DFT results

* amorphous InGaZnO4 of low density (4.75 g/cm³), Ga atom (bonded to 4 O; 2.87 Å from the defect) at interstitial H (charge +1; as a hydroxyl; nearest metals Ga at 2.6 Å, In at 2.8 Å, Ga at 2.9 Å, Zn at 3.0 Å and Zn at 3.4 Å): LAK on r2SCAN geometries (remark: such values missed their lab check; a learned potential made the glass) quadrupole coupling C_Q of ⁷¹Ga 20.1 MHz